Calculated properties

Q: What does CCSD(T)//PBE0-D3(BJ) give for the gas-phase reaction WOCl4 → WOCl3 + Cl?
A: The molar reaction enthalpy at 298 K is 275.6 kJ/mol.

Q: What does r²SCAN give for a Zn atom (bonded to 4 O; 2.58 Å from the defect) at interstitial H (charge +1; as a hydroxyl; nearest metals Ga at 2.4 Å, Zn at 2.6 Å, In at 2.7 Å, Ga at 2.8 Å and In at 2.9 Å) in amorphous indium gallium zinc oxide with an atomic ratio of In:Ga:Zn = 2:2:1 (remark: such values missed their lab check; a learned potential made the glass)?
A: The nuclear quadrupole coupling constant C_Q of ⁶⁷Zn is -35.2 MHz and the quadrupolar asymmetry parameter ηQ is 0.05.

Task: estimate the rev-vdW-DF2 result for an adlayer of SiF on Mo(111) (1.2 nm² cell).
Answer: Φ(θ = 12.5 nm⁻²) 6.66 eV and average QTAIM (Bader) charge per adsorbate at 12.5 nm⁻² -0.17 e

Task: estimate the B2GP-PLYP-D3(BJ)//ωB97X-D3(BJ) result for the ionizing collision of an electron with a free SO2F molecule producing SOF + O⁺ + 2e (remark: not checked against measurements).
Answer: 0 K thermochemical limit for the reaction 17.20 eV

Q: What does r2SCAN+rVV10 give for wurtzite ZnO with Cd on 25% of the cation sites (stress-free, one quasi-random Zn36Cd12O48 cell)?
A: The mass density ρ is 6.113 g/cm³, the effective polar phonon frequency (⊥ c) is 387 cm-1 and the effective polar-mode frequency along the c-axis is 359 cm-1.

Q: What does ωB97M-V//ωB97X-D3(BJ) give for dissociative ionization of gas-phase CH2Br by electron impact to give CH2⁺ + Br + 2e⁻ (remark: not checked against measurements)?
A: The 0 K thermochemical limit for the reaction is 13.63 eV.

Q: What does LAK on r2SCAN geometries give for an In atom (bonded to 4 O; to 5 O without the defect; 2.49 Å from the defect) at an O vacancy (charge +2; the missing O was bonded to 3 In and 1 Ga; nearest metals Ga at 1.6 Å, In at 2.1 Å, In at 2.5 Å, In at 2.8 Å and In at 3.3 Å) in amorphous indium gallium zinc oxide with an atomic ratio of In:Ga:Zn = 4:1:1 (remark: such values missed their lab check, which had only other elements; a learned potential made the glass)?
A: The ¹¹⁵In quadrupole coupling C_Q (eQV_zz/h) is 355 MHz.

Task: estimate the r2SCAN+rVV10 result for AlMe3 adsorbed on amorphous SiO2 with 4.1 Si-CH3 per nm² (undissociated, 0.69 molecules/nm²) (remark: one small patch, and a learned potential made the glass; at best metastable, as a reacted form is lower in r2SCAN+rVV10).
Answer: minimum Al-O distance between adsorbate Al and surface O 2.11 Å and largest change in Al–C bond distance upon adsorption 0.026 Å